Computed values

YV2Pd9 (P4/mmm), Ag substituting for Pd (site 2 of 4), 1 in 18 / r²SCAN (remark: doubtful) / N(E) within ~0.4 eV of EF 0.628 states/eV per atom / spin polarisation near the Fermi level 52.44 %
TiHfGe4 (#38) / r²SCAN / N(E) within ~0.2 eV of EF 0.293 states/eV per atom
Cd3STe2 (P3m1), Ag substituting for Cd (next to 1 S and 3 Te), 16.7% Ag / LAK / calculated energy separation between the highest filled and lowest empty states 0.000 eV
Ni3CoW3NbGe4 (#6) / r²SCAN / mean Ni–neighbor distance (4 nearest neighbors) 2.327 Å / mean Co–neighbor distance (4 nearest neighbors) 2.317 Å